Computed values

According to HSE06 hybrid DFT, triclinic C8H32Mg2N2O24 in P-1 has a theoretical min. direct gap of 4.36 eV and a theoretical E_g^SOC of 4.31 eV. At the HSE06 hybrid DFT level, rhombohedral Br6HgK2Pb in R3 shows a theoretical min. direct gap of 2.82 eV, a theoretical E_g^SOC of 2.03 eV and a theoretical minimum vertical band gap in the presence of SOC of 2.65 eV. At the HSE06 hybrid DFT level, α-manganese(II) pyrovanadate shows a theoretical min. direct gap of 2.23 eV. Measurements on Mn2V2O7 (phase not stated) find a smallest direct gap of 1.75 eV (film, optical, Tauc plot). At the GW (G0W0 from r2SCAN) level, rhombohedral barium bismuth oxide shows a theoretical min. direct gap of 1.83 eV, a quasi-particle pole strength at the valence band top of 0.73, a QP renormalization factor Z_CBM of 0.76, a theoretical E_g^SOC of 0.73 eV and a theoretical minimum vertical band gap in the presence of SOC of 1.78 eV. According to HSE06 hybrid DFT, monoclinic HgO6TeV in C2/c has a theoretical min. direct gap of 2.96 eV and a theoretical E_g^SOC of 2.90 eV. According to r2SCAN meta-GGA, trigonal Ba2H6LiTc in P-3m1 has a theoretical min. direct gap of 1.77 eV. According to HSE06 hybrid DFT, orthorhombic niobium(V) fluoride in Pmc2_1 has a theoretical min. direct gap of 7.19 eV and a theoretical E_g^SOC of 7.13 eV. At the HSE06 hybrid DFT level, C13H8Br3NO in P-1 shows a theoretical min. direct gap of 2.96 eV and a theoretical E_g^SOC of 2.88 eV.